Crystal; Space group; System; Method; Formation enthalpy [eV]
CaZn₂P₂; P-1; neutral Ca vacancy, under +1.5% of biaxial strain in the (10-10) plane, 30-atom cell, from the pure elements; PET-OMAD-S (machine-learned potential); 4.42
MoGeSi; I4mm; neutral C at an interstitial site, 27-atom cell, from the pure elements; r2SCAN; 4.15
ZrO2; Pca21; neutral O vacancy (4-fold site), 24-atom cell, O-rich; PBEsol; 6.03
YNi₂B₂C; I4/mmm; neutral B vacancy, 30-atom cell, from the pure elements; PET-OMat-S (machine-learned potential); 2.49